Calculated properties

Task: estimate the r2SCAN+rVV10 result for RbFeZnAs2 (rubidium iron zinc arsenide) in Cmme.
Answer: net moment 0.00 μB per atom

Q: What does r2SCAN+U give for La4Cr2O4I9 in C2/m (remark: the magnetic order is undecided)?
A: The net moment is 0.00 μB per atom.

Task: estimate the PBE result for Ba3Ir2O9 in R-3m.
Answer: net moment 0.00 μB per atom

Q: What does r2SCAN+U give for CoTeO3 in Pnma?
A: The net moment is 0.00 μB per atom.

Q: What does r2SCAN give for Rb2PbCl2F4 in I4/mmm?
A: The net moment is 0.00 μB per atom.

Task: estimate the PBEsol result for Li2BaMg2Te4 in C222.
Answer: net moment 0.00 μB per atom

Q: What does HSE06 give for CaSO4 in I-42m?
A: The net moment is 0.00 μB per atom.

Task: estimate the vdW-DF-cx result for Ca2BrClF2 in P4mm.
Answer: net moment 0.00 μB per atom

Q: What does r2SCAN give for Th2TaVN6 (thorium tantalum vanadium nitride) in P2_1/c?
A: The net moment is 0.00 μB per atom.

Task: estimate the PBEsol result for TlV2Se2 in I4/mmm.
Answer: net moment 0.00 μB per atom

Task: estimate the r2SCAN result for HfZrP (hafnium zirconium phosphide) in P6_3mc.
Answer: net moment 0.09 μB per atom

Q: What does r2SCAN+D3 give for Cu3PS4 in Pmn21?
A: The net moment is 0.00 μB per atom.

Task: estimate the PBE result for KSnF5 in P63/mmc.
Answer: net moment 0.00 μB per atom

Q: What does r2SCAN give for KCuF4 (potassium copper fluoride) in Immm?
A: The net moment is 0.00 μB per atom.

Task: estimate the r2SCAN+rVV10 result for Be9B2C2 in P4/mmm.
Answer: net moment 0.00 μB per atom

Task: estimate the r2SCAN result for Rb2ThSi3O9 in P6_3/m.
Answer: net moment 0.00 μB per atom